optB88-vdW//r²SCAN+rVV10 predicts that the reaction [CHO2]* + MoCl5 → Cl* + [CHO2]MoCl4 at a full inhibitor layer of HCOOH (bound by HCOOH + OH* → CHO2* + H2O; 4.1 per nm²) on amorphous SiO$_2$ surface with an OH density of 4.1 nm⁻² (supercell area of 1.45 nm²) (remark: not checked against measurements; one patch of a glass that a learned potential made; the slab has a lower form) has an energy of the adsorbed products relative to the separated reactants of -0.61 eV and an energy of the separated products relative to the separated reactants of 0.09 eV.

RPBE//rev-vdW-DF2 gives scission of surface-bound WO$_2$(C$_2$H$_4$)Cl into surface-bound WO$_2$Cl and C$_2$H$_4$ on W(110) (remark: this method puts whole depositions too far uphill) a surface reaction energy ΔE, each adsorbate in its own cell of -0.55 eV.

rev-vdW-DF2 on r²SCAN+rVV10 geometries predicts that the reaction Si-O + NH3 → Si-NH2 + H-O of one molecule with one Si-O bond in amorphous phase of MgSiO$_3$ (single representative site, bond length 1.61 Å, nearest neighbors 4 O for the attacked Si and 1 Si and 3 Mg for the leaving O, whose other bonds lie at 82°, 99° and 113° to the breaking bond) (remark: the same calculation in r2SCAN+rVV10 missed its lab check on reaction energies; a learned potential made the glass; other bonds change too; the search is unsure in glasses with a metal; the attacked bond doesn't fully break) has a ΔE$_r$ with respect to the isolated gas molecule and the empty glass host (exothermic if < 0) of 1.60 eV.

RPBE//rev-vdW-DF2 gives the reaction step from N(CH$_3$)$_2$* and CH$_3$OH* to HN(CH$_3$)$_2$* and CH$_3$O* on the Mo(110) facet (remark: not checked against measurements) a surface reaction energy ΔE, each adsorbate in its own cell of -0.81 eV.

r²SCAN+rVV10 predicts that the reaction Zr-O + HCl → Zr-Cl + H-O of one molecule with one Zr-O bond in amorphous ZrO2 (at one 2.02 Å bond picked as typical, with the attacked Zr bonded to 7 O, and the leaving O to 3 Zr at angles of 107° and 145° to the bond) (remark: this method missed its lab check on reaction energies; a learned potential made the glass; other bonds change too; the search is unsure in glasses with a metal; the molecule falls apart with no barrier; the attacked bond doesn't fully break) has a ΔE$_r$ with respect to the isolated gas molecule and the empty glass host (exothermic if < 0) of 0.96 eV.

rev-vdW-DF2 predicts that SiH$_2$N(CH$_3$)$_2$* → N(CH$_3$)$_2$* + SiH$_2$* on TiSi(210) (Si-term., b < c < a) (remark: not checked against measurements) has a surface reaction energy ΔE, each adsorbate in its own cell of 0.42 eV.

r²SCAN+rVV10 gives the etch step CCl4(g) → CCl2 (on 2 Cu) + 2 Cl (each on 2 Cu), where the CCl2 is held only through its Cl, with no bond from its C to the surface (CCl4 breaking its C-Cl bond) on adsorbate-free Cu(110) (cell area 1.08 nm²) (remark: not checked against measurements; a far lower form of the product probably exists; a structure isn't fully relaxed) a reaction energy relative to the separated reactants of -2.96 eV.

r²SCAN+rVV10//rev-vdW-DF2 gives the reaction CH$_2$CHCO* + O* → CHCHCO* + OH* on the Ru(0001) surface (remark: not checked against measurements) a surface reaction energy ΔE, each adsorbate in its own cell of 0.41 eV.

HSE06-D3(BJ)//r²SCAN+rVV10 predicts that the etch step (*O)(*Si)(*SiH)SiH + H2O2(g) → (*Si)(*SiH)SiH(OH) + *OOH (H2O2 breaking the Si-O back bond; O inserted in one of its back bonds) on Si(100)-(2×1), with one H on each dimer atom (1.18 nm² cell) (remark: not checked against measurements) has a product energy relative to the separated reactants of 0.44 eV.

rev-vdW-DF2 gives the dissociation of adsorbed CH$_3$CCH$_3$ into adsorbed CH$_3$CCH$_2$ and H on the Ni/Si-terminated NiSi(111) surface (remark: not checked against measurements) a surface reaction energy ΔE, each adsorbate in its own cell of -0.97 eV.

RPBE//rev-vdW-DF2 gives cyclopentadiene dehydrogenation (C5H6* → C5H5* + H*) on Co/Si-terminated CoSi(100) (remark: not checked against measurements) a surface reaction energy ΔE, each adsorbate in its own cell of 0.08 eV.

RPBE//r²SCAN+rVV10 predicts that the etch step *ReCl3 + *Cl → ReCl4(g) (the Re is an adatom, and takes Cl from the terrace) on (0001) surface of rhenium carrying 3.8 Cl per nm² on the terrace (cell area 1.05 nm²) (remark: not checked against measurements) has an E(adsorbed product, lowest form found) − E(reactant state) of 0.45 eV.

RPBE//r²SCAN+rVV10 gives the reaction BuPO3H2 → C4H10O3P* + H* (by C-H scission; BuPO3H2 = butylphosphonic acid) on bare platinum(111) (supercell area of 1.07 nm²) (remark: not checked against measurements; its electronic state is in doubt) an energy of the adsorbed products relative to the separated reactants of 0.73 eV.

RPBE//r²SCAN+rVV10 predicts that the reaction CH3* + H* → CH4(g) (recombinative desorption) at two bonded surface atoms (Ga-CH3 and N-H) on otherwise clean In0.25Ga0.75N(10-10) (1.39 nm² cell) (remark: not checked against measurements; one random arrangement of the alloy) has a reaction energy to the separated products of 1.07 eV, an E$_{rxn}$, adsorbed final state, no desorption of 1.19 eV and a desorption energy of the gaseous product of -0.12 eV.

rev-vdW-DF2 gives the reaction SiCl2OC(CH3)(CHC(CH3)(O))* → SiClOC(CH3)(CHC(CH3)(O))* + Cl* on Si-terminated IrSi(011) (axes b < a < c) (remark: not checked against measurements) a surface reaction energy ΔE, each adsorbate in its own cell of -1.00 eV.

optB88-vdW//r²SCAN+rVV10 gives the reaction N-H* + SiH4 → N-SiH3* + H2 on amorphous Si$_3$N$_4$ film surface with NH$_2$ and NH site densities of 4.3 and 4.3 nm⁻², respectively (supercell area of 1.16 nm²) (remark: not checked against measurements; its edge-sharing tetrahedra may be unusually reactive; one patch of a glass that a learned potential made; the slab has a lower form) an energy of the adsorbed products relative to the separated reactants of -0.78 eV, an energy of the separated products relative to the separated reactants of -0.67 eV and a desorption energy of the gaseous by-product of 0.11 eV.